Simulation summary

α-cristobalite SiO₂(101) surface with 4.9 single silanol groups per nm², band of the O-H stretch of OH bonded to Hf (the highest in wavenumber of 3 such; one mode per cell) at the reacting site after the step O-Hf(NEtMe)(OH)2* + H2O → O-Hf(OH)3* + HNEtMe (earlier: Hf(NEtMe)4 binds at O-H and loses NEtMe as HNEtMe, then H2O replaces the grafted group's NEtMe with OH, releasing HNEtMe (twice)), 1.6 nm² cell by PBEsol (remark: the product may have lower forms) → average length of the bonds undergoing the stretching vibration 0.964 angstrom